DFT results

Q: What does HSE give for Cu6GeIn (space group P4/mmm, tetragonal)?
A: The density of states within about 0.2 eV of the Fermi level is 0.201 states/eV per atom.

Q: What does SG4 give for NiPtCuAl3 (space group Pmm2) (at 5 GPa)?
A: The density of states within about 0.2 eV of the Fermi level is 0.420 states/eV per atom.

Task: estimate the WC result for O2V (space group Pnnm, orthorhombic) (in the unit cell of MnO2).
Answer: density of states within about 0.2 eV of the Fermi level 0.494 states/eV per atom, spin polarisation near the Fermi level 89.71 % and largest spin moment on one atom 0.880 μB

Task: estimate the r²SCAN+SOC result for AlLa4Zn2 (space group R-3m, rhombohedral).
Answer: density of states within about 0.2 eV of the Fermi level 0.974 states/eV per atom

Task: estimate the LDA result for Mn2FeCoNi2 (space group P3m1).
Answer: density of states within about 0.2 eV of the Fermi level 1.369 states/eV per atom, spin polarisation near the Fermi level -35.19 % and largest spin moment on one atom 3.241 μB

Q: What does GGA-PBEsol give for CuNb8 (space group I4/mmm, tetragonal)?
A: The density of states within about 0.2 eV of the Fermi level is 1.008 states/eV per atom, the shear modulus (Hill average) is 36.45 GPa, the Young's modulus (Hill average) is 102.5 GPa, the elastic constant C11 is 221.7 GPa, the elastic constant C12 is 187.8 GPa and the elastic constant C13 is 141.8 GPa.

Q: What does HSE give for NiPd2Si4 (space group C2/m, monoclinic) (+1.6% strain along [100], no Poisson relaxation)?
A: The density of states within about 0.2 eV of the Fermi level is 0.269 states/eV per atom, the energy relative to the unstrained cell is 2.427 meV/atom and the uniaxial stress, positive in tension is 3.124 GPa.

Task: estimate the HSE result for PtRuW2 (space group P4/mmm, tetragonal) (remark: doubtful).
Answer: density of states within about 0.2 eV of the Fermi level 0.344 states/eV per atom

Q: What does SOGGA11 give for CSiTaW (space group R3m, rhombohedral)?
A: The density of states within about 0.2 eV of the Fermi level is 0.731 states/eV per atom and the mean Fermi velocity is 3.969 10⁵ m/s.

Q: What does HSE give for Al4CoGe2Sc2 (space group I4/mmm, tetragonal)?
A: The density of states within about 0.2 eV of the Fermi level is 0.190 states/eV per atom.

Q: What does r²SCAN give for ZrNiGa (space group P-62m)?
A: The density of states within about 0.2 eV of the Fermi level is 0.359 states/eV per atom.

Q: What does LDA give for FeInNbRu (space group F-43m, cubic) ((001) plane strained biaxially by +1.5%)?
A: The density of states within about 0.2 eV of the Fermi level is 0.294 states/eV per atom and the mean Fermi velocity is 2.013 10⁵ m/s.

Task: estimate the GGA-PBEsol result for CaLa2O6Rh (space group R-3, rhombohedral) (under biaxial strain of -2.25% in the (0001) plane, other dimensions fixed) (remark: doubtful: the average over energy may be far from the value at the Fermi level itself, and can even change the other way).
Answer: density of states within about 0.2 eV of the Fermi level 0.515 states/eV per atom

Q: What does HSE give for Pd7W (space group I4/mmm, tetragonal)?
A: The density of states within about 0.2 eV of the Fermi level is 0.445 states/eV per atom.

Q: What does GGA-PBEsol give for NdPd2Sn2 (space group I4/mmm, tetragonal) (in the unit cell of NdPd2Ge2)?
A: The density of states within about 0.2 eV of the Fermi level is 1.442 states/eV per atom, the spin polarisation near the Fermi level is 57.80 % and the largest spin moment on one atom is 3.038 μB.

Q: What does LDA give for O4Sr2Ta (space group I4/mmm, tetragonal)?
A: The density of states within about 0.2 eV of the Fermi level is 0.358 states/eV per atom.

Task: estimate the LAK result for C2Sc2Ti (space group C2/m, monoclinic).
Answer: density of states within about 0.2 eV of the Fermi level 0.236 states/eV per atom

Q: What does GGA-PBEsol give for Ag3NaTe4V (space group P-43m, cubic)?
A: The density of states within about 0.2 eV of the Fermi level is 0.391 states/eV per atom, the spin polarisation near the Fermi level is 99.98 % and the largest spin moment on one atom is 1.219 μB.

Task: estimate the LDA result for Ca2IrO4 (space group I4/mmm, tetragonal) (in the unit cell of Sr2IrO4).
Answer: density of states within about 0.2 eV of the Fermi level 0.524 states/eV per atom

Task: estimate the HSE12s result for Ba2Mo2NO5 (space group P4/mmm, tetragonal).
Answer: density of states within about 0.2 eV of the Fermi level 0.203 states/eV per atom

Task: estimate the LAK result for Ag5Mg4Ta (space group P4/mmm, tetragonal).
Answer: density of states within about 0.2 eV of the Fermi level 0.394 states/eV per atom

Q: What does LDA give for CuNi4Pt5 (space group P4/mmm, tetragonal)?
A: The density of states within about 0.2 eV of the Fermi level is 1.610 states/eV per atom, the spin polarisation near the Fermi level is -10.81 % and the largest spin moment on one atom is 0.308 μB.

Task: estimate the GGA-PBEsol result for Ge4MnNi3Y2 (space group P-4m2, tetragonal) ((001) plane strained biaxially by -1.6%).
Answer: density of states within about 0.2 eV of the Fermi level 0.568 states/eV per atom, largest spin moment on one atom 2.348 μB and mean in-plane stress, positive in tension -2.509 GPa

Q: What does LDA (VWN) give for N2SiZn (space group P-6m2, hexagonal)?
A: The density of states within about 0.2 eV of the Fermi level is 0.275 states/eV per atom and the mean Fermi velocity is 5.242 10⁵ m/s.

Task: estimate the PBEsol+SOC result for Co3Ni (space group P63/mmc, hexagonal) (at 8 GPa).
Answer: density of states within about 0.2 eV of the Fermi level 0.650 states/eV per atom, largest spin moment on one atom 1.591 μB and largest orbital moment on one atom, in size 0.063 μB

Task: estimate the r²SCAN result for BaMgNi5P2 (space group P4/mmm) (+0.5% uniaxial strain along [110]).
Answer: density of states within about 0.2 eV of the Fermi level 0.626 states/eV per atom, energy relative to the unstrained cell -0.002 meV/atom and uniaxial stress, positive in tension 0.064 GPa

Task: estimate the rev-vdW-DF2 result for ordered PtS1.5Te0.5 (space group P3m1, trigonal).
Answer: density of states within about 0.2 eV of the Fermi level 0.229 states/eV per atom

Task: estimate the GGA-PBEsol result for IrRu8 (space group I4/mmm, tetragonal).
Answer: density of states within about 0.2 eV of the Fermi level 1.008 states/eV per atom, shear modulus (Hill average) 220.4 GPa, Young's modulus (Hill average) 546.1 GPa, elastic constant C11 682.5 GPa, elastic constant C12 117.1 GPa and elastic constant C13 246.3 GPa

Q: What does TASK give for NpOSe (space group P4/nmm) (+1.6% uniaxial strain along [100]) (remark: doubtful)?
A: The density of states within about 0.2 eV of the Fermi level is 0.869 states/eV per atom and the spin polarisation near the Fermi level is 98.72 %.

Q: What does MS-PBEl give for InScPt2Ga2 (space group P-3m1) (at 5 GPa) (remark: doubtful: the cell may not be fully relaxed)?
A: The density of states within about 0.2 eV of the Fermi level is 0.406 states/eV per atom.

Task: estimate the HSE result for Al7Ti (space group Fm-3m, cubic) ((001) plane strained biaxially by +2%).
Answer: density of states within about 0.2 eV of the Fermi level 0.540 states/eV per atom, energy relative to the unstrained cell 3.262 meV/atom and mean in-plane stress, positive in tension 2.215 GPa

Q: What does r²SCAN give for AgInSc4Zn2 (space group R-3m, rhombohedral)?
A: The density of states within about 0.2 eV of the Fermi level is 0.706 states/eV per atom.